Calculated properties

| Compound | Symmetry | System | Method | Remark | Result |
|---|---|---|---|---|---|
| NbMo2 | I4/mmm, #139 | (001) surface, 9.5 Å film | HSE06 | - | calculated band gap 0.00 eV |
| Mn2SnS6 | C2/m | neutral S vacancy (next to 1 Mn and 2 Sn), 27-atom cell, from the pure elements | BEEF-vdW | doubtful: it includes the strain energy of another functional's geometry | energy of formation 1.14 eV |
| TiCu2Ga | Fm-3m, #225 | - | PBEsol | - | electronic density of states near the Fermi level (within about 0.4 eV) 0.435 states/eV per atom |
| CuPt3Co4O8 | R-3m | - | PET-OMAD-S (machine-learned potential) | - | elastic tensor component C44 70.80 GPa; highest Γ-point phonon frequency of the simulation cell 717.9 cm-1; mixing energy relative to PtCoO2 and CuCoO2 in the R-3m structure 1.559 meV atom⁻¹; isotropic Poisson ratio (VRH) 0.319; polycrystalline longitudinal elastic wave velocity v_l 5.938 km/s; speed of sound (shear waves, polycrystal) 3.064 km/s |
| In2GaAlAs4 | P3m1, #156 | - | mBJ | - | calculated largest energy gap near the Fermi level 0.809 eV; calculated occupied-unoccupied gap 0.809 eV |
| MgCuP | P4/nmm | Si substituting for P, 12.5% Si | r2SCAN | - | cell parameter a 3.832 angstrom; unit-cell parameter c 6.153 angstrom; mean dopant–neighbour distance over the 9 closest atoms 2.589 angstrom; volume change per atom 0.624 % |
| ZrSnSe4 | P21/m | - | TASK | - | direction-averaged hole mass m_h (harmonic mean) 0.655 m_0 |
| Zn2GaPN4 | I-4, #82 | (100) surface, 8.9 Å film | PBEsol | - | IP 6.20 eV |